crystal; symmetry; case; method; surface energy [J/m²]
O₃SrTe; P2₁/c; (100)-oriented surface; r2SCAN meta-GGA; 0.20